First-principles data

V at the (10-12)[1-210] symmetric tilt grain boundary in hcp Ru, one solute atom per 0.69 nm² by RPBE (remark: only its sign in r2SCAN was checked against measurements) => Rice-Wang ΔW_sep per solute, most favorable free-surface site on either side of the fracture (< 0 embrittling) -0.09 eV